monoclinic BCsS4Th (space group P21/m); HSE; computed minimum direct band gap: 3.38 eV; computed band gap with SOC: 3.26 eV; computed lowest direct energy gap with spin–orbit effects: 3.38 eV
HgZnI2 (space group Cmme); r2SCAN+rVV10; ΔE(VB1–VB2): 0.25 eV
monoclinic BiPuS4Tl2 (space group P2/m); r2SCAN+rVV10; electron DOS mass mde: 0.45 m_e; effective density of states at the conduction band edge at 300 K: 7.5e+18 cm⁻³; gap to the next-higher conduction band in the same spin channel: 0.27 eV; valence-band density-of-states effective mass: 24 m_e; effective density of states in the valence band at 300 K: 3e+21 cm⁻³; ΔE to next VB (same spin): 0.00 eV
trigonal Al8CaMg3 (space group P3m1); r²SCAN; density of states at the Fermi level: 0.38 per eV per atom